DFT results

compound  functional  remark  Schottky barrier to the valence band [eV]
crystalline HfYC2/a-Al2O3  r2SCAN with HSE06 band edges  a learned potential made the glass; doubtful  4.78